Calculated properties

Q: What does r²SCAN give for GeO2 in I4/m?
A: The density is 5.68 g/cm³, the energy above competing phases is 46 meV/atom and the cohesive energy is 4.96 eV/atom.
Experiment gives GeO2 (amorphous, vitreous) a density of 3.637 g/cm³ (298 K). Experiment gives GeO2 (phase not stated) a cohesive energy of 5.01 eV per atom (heats of formation).

Q: What does r2SCAN+U give for V2Cr2AlLiO8 in #44?
A: The density is 4.37 g/cm³ and the energy above competing phases is 12 meV/atom.

Task: estimate the r²SCAN result for the SnRh2Sc (112) surface in #139.
Answer: adsorption energy of H2O by r2SCAN -0.94 eV, adsorption energy of NH3 by r2SCAN -1.10 eV and adsorption energy of H2O less that of NH3 by r2SCAN 0.17 eV

Task: estimate the r2SCAN+rVV10 result for the Mg5Ca3F16 (010) surface in #14 (remark: perhaps lowered by a distortion).
Answer: surface energy 0.75 J/m2

Task: estimate the r2SCAN+rVV10 result for α-AgSO4 in C2/c.
Answer: formation energy -1.05 eV/atom

Task: estimate the RPBE result for the Cu12Ti2O (0001) surface in #147 (slab: large).
Answer: adsorption energy of H by RPBE -0.78 eV, adsorption energy of Cl by RPBE -1.99 eV and adsorption energy of H less that of Cl by RPBE 1.20 eV

Task: estimate the r2SCAN+U result for Mn6In2O9 in P-31m.
Answer: shear modulus 60 GPa and Young's modulus 156 GPa

Q: What does r²SCAN give for Hf2Zr4Fe9Co3 in P-3m1?
A: The density is 8.83 g/cm³, the energy above competing phases is 27 meV/atom, the cohesive energy is 5.31 eV/atom and the states at Fermi level is 0.64 per eV per atom.

Q: What does r²SCAN give for Rb2GeBr4 in #11?
A: The bulk modulus is 11 GPa.

Q: What does r2SCAN+rVV10 give for AuAlS2 in R-3m?
A: The bulk modulus is 91 GPa.

Task: estimate the r²SCAN result for InCl in #63.
Answer: bulk modulus 15 GPa

Task: estimate the r²SCAN result for Ca3FeO4 in Cm (remark: the magnetic order is undecided).
Answer: largest atomic moment 3.47 μB and magnetisation 0.00 T

Q: What does r²SCAN give for AcGe2 in #141?
A: The bulk modulus is 66 GPa.

Task: estimate the r²SCAN result for V_Cu^{0} in Cu2Te2Se in #2 (Cu-rich).
Answer: formation energy -0.02 eV

Q: What does r2SCAN+U give for the (001) surface of Mg2Ni2Ta2O9 in Pbcn?
A: The surface energy is 1.39 J/m2.

Task: estimate the r²SCAN result for TlGa5O6H6F12 in #2.
Answer: hole self-trapping energy 1.35 eV and depth of the self-trapped hole's level 3.08 eV